DFT results

crystal	system	method	remark	log10 of the pre-exponential factor for product desorption in s⁻¹ at 250 °C	log10[k_des(product) (s⁻¹)] at 250 °C
amorphous SiO2 surface bearing 4.1 OH groups per nm²	reaction O-H* + Ru(EtCp)2 → O-Ru(EtCp)* + EtCpH (Ru(EtCp)2 = bis(ethylcyclopentadienyl)ruthenium) at a full inhibitor layer of pivalic acid (bound by tBuCOOH + OH* → C5H9O2* + H2O; 2.8 per nm²), less one molecule per cell,, cell footprint 1.45 nm², gas pressure set to 10 Pa	transition-state theory on r2SCAN+rVV10	not checked against measurements; one patch of a glass that a learned potential made; the separated products may be too high; the slab has a lower form; with estimated vibrations	20.5	8.7
NH2/NH-terminated amorphous Si3N4 (4.3 NH2/nm², 4.3 NH/nm²)	reaction NH2* + OctPO3H2 → C8H18O3P* + NH3 (OctPO3H2 = octylphosphonic acid), cell footprint 2.33 nm², gas pressure set to 10 Pa	transition-state theory on r2SCAN+rVV10	not checked against measurements; its edge-sharing tetrahedra may be unusually reactive; one patch of a glass that a learned potential made; other bonds change too; the slab has a lower form	17.0	9.7
clean Cu(111)	reaction [CH3S]* + Ru(tmm)(CO)3 → [CH3S]Ru(tmm)(CO)2* + CO (Ru(tmm)(CO)3 = tricarbonyl(trimethylenemethane)ruthenium) at a full inhibitor layer of methanethiol (bound by MeSH → CH3S* + ½ H2; 6.1 per nm²), less one molecule per cell,, cell footprint 1.48 nm², gas pressure set to 10 Pa	transition-state theory on r2SCAN+rVV10	not checked against measurements; the separated products may be too high; with estimated vibrations	14.5	5.3